Calculated properties

GaP, Hf migration by the interstitial mechanism, zinc-blende, charge 0, unpaired electrons: 2 by r²SCAN → migration energy for three-dimensional diffusion 1.22 eV
In4Se3 (tetraindium triselenide) [Pnnm, no. 58], I at the Se position, on the 4g position, fractional coordinates 0.36, 0.77, 0 by HSE → trap level Et − Ev (1+/0) 0.60 eV, trap depth Ec − Et (1+/0) 0.00 eV
V2GaC MAX phase, dilute Cu solute by r²SCAN (remark: it replaces Ga) → heat of solution ΔH_sol at the solubility limit 0.24 eV, solute relaxation volume -1.3 Å³ per solute atom
BaTe2O6 [Cmcm], N on O's site, site 4c at 0 0.95 0.25 by r²SCAN with HSE06 band edges → emission bandwidth at room temperature for electron capture by a center of charge 0 0.64 eV
TbBi2O4Br [P4/mmm, no. 123], vacancy on the Bi sublattice, under the most favorable growth conditions for the defect by r²SCAN with HSE06 band edges (remark: further charges may be stable) → formation energy at the VBM for charge state +3 2.98 eV, formation energy at the VBM for charge state +2 2.84 eV, formation energy at the VBM for charge state +1 3.42 eV, formation energy at the VBM for charge state 0 4.34 eV, formation energy at the VBM for charge state -1 5.60 eV, formation energy at the VBM for charge state -3 7.00 eV
Zr5Te4 [I4/m], dilute Ir solute by r²SCAN (remark: it replaces Te) → heat of solution ΔH_sol at the solubility limit 1.83 eV, solute relaxation volume 0.9 Å³ per solute atom
marcasite-type iron diphosphide [Pnnm, no. 58], vacancy on the P sublattice by r²SCAN with HSE06 band edges → trap level Et − Ev (0/1-) 1.02 eV, trap depth Ec − Et (0/1-) 0.54 eV
Y3Rh [Pnma, no. 62], (001) face, terminated by Rh over Y by r²SCAN → change in distance of the outermost Rh atoms from the slab midplane on relaxation -0.48 Å
Ca2AgBiS4 [Fmm2, no. 42], Sr at the Ag position, under the most favorable growth conditions for the defect by r²SCAN with HSE06 band edges → formation energy at the VBM for charge state +1 -0.54 eV, formation energy at the VBM for charge state 0 0.76 eV
Ba3Zr2TiO9 [P-3m1, no. 164], (01-11) face, terminated by Zr2TiO6 over Ba3O3, from the bulk band edges by HSE → E_vac − E_VBM 6.72 eV
cubic gallium(III) arsenide, Be at the Ga position adjacent to Sn at the Ga position by HSE → complex binding energy (positive = bound) for Be_Ga′ + Sn_Ga^{•} ⇌ (Be_Ga-Sn_Ga)^{×} 0.31 eV
β-zinc oxalate, Cl at the O position, crystallographic site 4e at (0.2, 0.2, 0.82), synthesis conditions most favoring the defect by r²SCAN with HSE06 band edges → defect formation energy at mid-gap 2.33 eV
Mg3MnNi2 [Fd-3m], (100) surface, ending in 2 Ni over Mg by r²SCAN → E_vac − EF 3.95 eV
Ca3BN3 [P4/mmm, no. 123], C at the N position, on the 2g position, fractional coordinates 0, 0, 0.33 by HSE → trap level Et − Ev (0/1-) 0.05 eV, trap depth Ec − Et (0/1-) 1.28 eV
AgInTeS [I212121, no. 24], (101) face, terminated by Ag over S, from the bulk band edges by r²SCAN+rVV10 → E_vac − E_CBM 4.87 eV
InGa2As3 [Cc, no. 9], (010) face, terminated by InGaAs over As, from the bulk band edges by r²SCAN+rVV10 → E_vac − E_VBM 5.08 eV
c-silicon, substitutional Sb by r²SCAN with HSE06 band edges (remark: further charges may be stable) → trap level Et − Ev (1+/0) 1.12 eV, trap depth Ec − Et (1+/0) 0.03 eV; vs observed: Si (Fd-3m): defect level above the valence band 1.07 eV (for Sb, donor), defect level below the conduction band 39 meV (for Sb, donor, Si site)
CaZnF4 [I41/a, no. 88], (101) face, terminated by F over Ca by r²SCAN → position of filled surface states above the valence band edge 0.21 eV, mean tensile surface stress (τ11 + τ22)/2 1.0 N/m
BaSr3Ti4O12 [I4mm, no. 107], neutral vacancy on the Sr sublattice, Wyckoff position 4b (0, 0.5, 0.5), in the Sr-rich limit by r²SCAN → defect formation enthalpy ΔHf 9.40 eV
α-magnesium silver antimonide, Li at the Mg position, under the most favorable growth conditions for the defect by r²SCAN with HSE06 band edges → defect formation energy at mid-gap 0.11 eV
NaPrTe2 [Fd-3m, no. 227], (100) face, terminated by NaPrTe2 over NaPrTe2 by r²SCAN+rVV10 → change in distance of the outermost Pr atoms from the slab midplane on relaxation -0.20 Å, change in distance of the outermost Na atoms from the slab midplane on relaxation -0.03 Å
Sr2Ti6O13 [C2/m, no. 12], (100) face, terminated by Sr over O, from the bulk band edges by r²SCAN+U → E_vac − E_CBM 2.53 eV
cubic Laves phase YCo2 [Fd-3m], (110) surface, ending in half a plane of Co over YCo by r²SCAN → E_vac − EF 3.53 eV
YPdGa [Pnma], (100) surface, ending in Y over Y by r²SCAN → E_vac − EF 3.04 eV
IrSbS [Pca21, no. 29], (100) face, terminated by SbS over Ir, from the bulk band edges by r²SCAN → E_vac − E_CBM 4.29 eV
Cu2Ga2TeS3 [C2], (11-1) surface, ending in Ga over 2 S, from the bulk band edges by HSE → E_vac − E_CBM 4.06 eV
CsSbS2 [P21/c, no. 14], (010) face, terminated by S over Sb, from the bulk band edges by HSE → E_vac − E_CBM 3.49 eV
Cu3SbS4 [Pmn21, no. 31], Si at the Sb position, under the most favorable growth conditions for the defect by r²SCAN with HSE06 band edges (remark: further charges may be stable) → defect formation energy at mid-gap 0.11 eV
α-triphosphorus pentanitride [C2/c, no. 15], native N interstitial by r²SCAN with HSE06 band edges (remark: further charges may be stable) → trap level Et − Ev (1+/0) 1.83 eV, trap depth Ec − Et (1+/0) 3.22 eV, trap level Et − Ev (0/1-) 2.67 eV, trap depth Ec − Et (0/1-) 2.39 eV, trap level Et − Ev (1-/3-) 2.73 eV, trap depth Ec − Et (1-/3-) 2.32 eV
B-V2O5 [C2/c], (111) surface, ending in O over O and O by r²SCAN → mean tensile surface stress (τ11 + τ22)/2 0.3 N/m
zinc-blende cadmium telluride, diffusion of interstitial Au, charge state +1 by HSE (remark: this method missed its lab check) → migration energy for three-dimensional diffusion 0.50 eV
beta-gallium(III) oxide [C2/m, no. 12], Hf at the Ga position adjacent to a native O interstitial by HSE → complex binding energy (positive = bound) for Hf_Ga^{•} + O_i^{•} ⇌ (Hf_Ga-O_i)^{••} -0.18 eV, complex binding energy (positive = bound) for Hf_Ga^{•} + O_i^{×} ⇌ (Hf_Ga-O_i)^{•} 0.39 eV, complex binding energy (positive = bound) for Hf_Ga^{•} + O_i′′ ⇌ (Hf_Ga-O_i)′ 2.10 eV